First-principles data

## intermetallic Sr₃In₂Al₂ in Immm
r2SCAN results
product of resistivity and electron mean free path along the least favourable axis: 75.1 ×10⁻¹⁶ Ω m²

## Ca2Zn3Al6 in P-62m
r2SCAN results
product of resistivity and electron mean free path along the least favourable axis: 28.9 ×10⁻¹⁶ Ω m²

## SrPt₈P₂ (strontium platinum phosphide) in C2/m
r2SCAN results
product of resistivity and electron mean free path along the least favourable axis: 26.9 ×10⁻¹⁶ Ω m²

## Y₂Nb₃Ge₄ (yttrium niobium germanide) in P2₁/c
r2SCAN results
product of resistivity and electron mean free path along the least favourable axis: 31.2 ×10⁻¹⁶ Ω m²

## Y2CuSi3 in Fmmm
r2SCAN results
product of resistivity and electron mean free path along the least favourable axis: 29.8 ×10⁻¹⁶ Ω m²

## intermetallic Zr₁₀Sn₃Bi₃ in P-62m
r2SCAN results
product of resistivity and electron mean free path along the least favourable axis: 70.0 ×10⁻¹⁶ Ω m²

## BaFeRuAs₂ (barium iron ruthenium arsenide) in I-4m2
r2SCAN results
product of resistivity and electron mean free path along the least favourable axis: 93.4 ×10⁻¹⁶ Ω m²

## ZrV2Mo in Immm
r2SCAN results
product of resistivity and electron mean free path along the least favourable axis: 16.4 ×10⁻¹⁶ Ω m²

## Ni₃Zn₂Si (nickel zinc silicide) in Cmmm
r2SCAN results
product of resistivity and electron mean free path along the least favourable axis: 9.46 ×10⁻¹⁶ Ω m²

## intermetallic CaLaRhGa in Amm2
r2SCAN results
product of resistivity and electron mean free path along the least favourable axis: 29.5 ×10⁻¹⁶ Ω m²

## V₂MnB₂ (vanadium manganese boride) in Immm
r2SCAN results
product of resistivity and electron mean free path along the least favourable axis: 15.4 ×10⁻¹⁶ Ω m²

## intermetallic Mg₂Au₃Al₅ in Cmc2₁
r2SCAN results
product of resistivity and electron mean free path along the least favourable axis: 44.6 ×10⁻¹⁶ Ω m²

## Y₈GaP₃Te₄ in R-3m
r²SCAN+rVV10 results
product of resistivity and electron mean free path along the least favourable axis: 42.2 ×10⁻¹⁶ Ω m²

## BaNiRhP₂ (barium nickel rhodium phosphide) in I-4m2
r2SCAN results
product of resistivity and electron mean free path along the least favourable axis: 28.1 ×10⁻¹⁶ Ω m²

## intermetallic La₃Mg₇Ir₄ in C2/m
r2SCAN results
product of resistivity and electron mean free path along the least favourable axis: 35.6 ×10⁻¹⁶ Ω m²

## Sr₃PdGe₃ (strontium palladium germanide) in C2/m
r2SCAN results
product of resistivity and electron mean free path along the least favourable axis: 116 ×10⁻¹⁶ Ω m²

## Y₆C₃Te₂ in C2/m
r2SCAN results
product of resistivity and electron mean free path along the least favourable axis: 99.4 ×10⁻¹⁶ Ω m²
spin polarisation of the current: 18 %

## intermetallic Ba₃Ag₂Sn₉ in Immm
r2SCAN results
product of resistivity and electron mean free path along the least favourable axis: 48.7 ×10⁻¹⁶ Ω m²

## Ni15ZnGe4 in P4/mmm
r2SCAN results
product of resistivity and electron mean free path along the least favourable axis: 43.6 ×10⁻¹⁶ Ω m²
spin polarisation of the current: 22 %

## Y8Pd2Au in C2/m
r2SCAN results
product of resistivity and electron mean free path along the least favourable axis: 32.7 ×10⁻¹⁶ Ω m²
spin polarisation of the current: 10 %

## LaNiC₂ (lanthanum nickel carbide) in Cc
r2SCAN results
product of resistivity and electron mean free path along the least favourable axis: 32.6 ×10⁻¹⁶ Ω m²

## intermetallic LaIrZn in Pnma
r2SCAN results
product of resistivity and electron mean free path along the least favourable axis: 37.3 ×10⁻¹⁶ Ω m²

## intermetallic Mg₂Ag₃Ga₂ in Immm
r2SCAN results
product of resistivity and electron mean free path along the least favourable axis: 13.7 ×10⁻¹⁶ Ω m²

## Fe₃Cr₂Sn(PO₄)₆ in P1
r²SCAN+U results
product of resistivity and electron mean free path along the least favourable axis: 986 ×10⁻¹⁶ Ω m²
spin polarisation of the current: -56 %

## ZrIr₃Si₂ (zirconium iridium silicide) in C2/m
r2SCAN results
product of resistivity and electron mean free path along the least favourable axis: 50.2 ×10⁻¹⁶ Ω m²

## intermetallic Ca₅Hg₃ in I4/mcm
r2SCAN results
product of resistivity and electron mean free path along the least favourable axis: 25.5 ×10⁻¹⁶ Ω m²

## intermetallic Ba₂RhPt₃Ga₄ in P-4m2
r2SCAN results
product of resistivity and electron mean free path along the least favourable axis: 39.9 ×10⁻¹⁶ Ω m²

## L10 PtCd
r2SCAN results
product of resistivity and electron mean free path along the least favourable axis: 12.7 ×10⁻¹⁶ Ω m²

## ScZr4N in C2/c
r2SCAN results
product of resistivity and electron mean free path along the least favourable axis: 32.9 ×10⁻¹⁶ Ω m²

## intermetallic CaAu₄Al₃ in P4/mmm
r2SCAN results
product of resistivity and electron mean free path along the least favourable axis: 28.6 ×10⁻¹⁶ Ω m²

## SrZn₂GeSi in I4mm
r2SCAN results
product of resistivity and electron mean free path along the least favourable axis: 41.5 ×10⁻¹⁶ Ω m²

## intermetallic Ta₃W in Cm
r2SCAN results
product of resistivity and electron mean free path along the least favourable axis: 6.15 ×10⁻¹⁶ Ω m²